Calculated properties

We ran r2SCAN+rVV10 on Zn2SnO4(101) [Imma] [spinel (111)] covered by Zr2N2S(0001) [P63/mmc] and found that its work of separation is 1.50 J/m^2, its shortest interatomic distance across the interface is 1.87 Å and its interfacial dipole is 1.57 eV. We ran r2SCAN+rVV10 on ZnSnP2(101) [I-42d] covered by Si3N4(11-20) [P63/m], lattice match 2 and found that its work of separation is 1.96 J/m^2, its shortest interatomic distance across the interface is 1.74 Å and its interfacial dipole is 2.06 eV. We ran r2SCAN+rVV10 on GaAs(110) [F-43m] covered by LaCuO2(01-12) [R-3m], lattice match 2 and found that its work of separation is 0.650 J/m^2, its shortest interatomic distance across the interface is 1.91 Å and its interfacial dipole is -1.00 eV. When SnO2(100) [P42/mnm] covered by MgSb2O6(100) [P42/mnm] is calculated with r2SCAN+rVV10, the work of separation is 3.30 J/m^2, the shortest interatomic distance across the interface is 2.00 Å and the interfacial dipole is 0.00157 eV.